Computed values

At the r2SCAN+rVV10 level, (cyclopentadienyl)tris(dimethylamido)hafnium adsorbed on amorphous HfO2 with 6.7 OH per nm² (1.19 nm² cell) (remark: not checked against measurements; includes a rearrangement of the surface; one patch of a glass that a learned potential made) shows a ΔE_ads for the molecularly adsorbed state (negative = stable) of -1.75 eV.
At the r2SCAN level, slip by 1/2[1-10] on (111) in AlAs (space group F-43m) (in the shuffle set, under 2% compressive biaxial strain in the plane) (remark: not checked against measurements) shows an unstable stacking-fault energy, relaxed only along the normal of 1188 mJ/m², a position of the unstable stacking fault as a fraction of the slip vector (normal relaxation only) of 0.5 and an ideal shear strength (atoms relaxed only normal to the slip plane) of 10.10 GPa.
According to r2SCAN, Gd-doped monoclinic Hf₀.₅Zr₀.₅O₂ (P21/c) with Gd on 12.5% of cation sites and charge-compensating vacancies on 3.12% of O sites (film constrained in plane to the (001) net of the polar phase, biaxially strained by 0%, own lowest-energy orientation, alloy modeled by one Hf₁₄Zr₁₄Gd₄O₆₂ SQS) (remark: not checked against measurements) has a tr(ε^S)/3 (static, relative) of 18.7, an ε⊥ at constant strain (long axis ∥ film normal, twofold axis in the film plane) of 16.3, a one third of the trace of the optical dielectric tensor of 4.60, a lowest principal clamped static permittivity ε^S of 16.1, a middle eigenvalue of the static dielectric tensor at fixed strain of 19.8 and a largest principal static dielectric constant at fixed strain of 20.4.
According to rev-vdW-DF2, the band of the C-C stretch of CH bonded to two C (mixed with the bend of CH bonded to two C; the highest in wavenumber of 3 such; 2 modes per cell) at the reacting site after the step aniline → NHPh* + H* (aniline dissociates at a bond to H) on pristine Cu(111) (A_cell = 0.9 nm²) (remark: the product may have lower forms) has an average bond length for the stretching mode of 1.399 Å.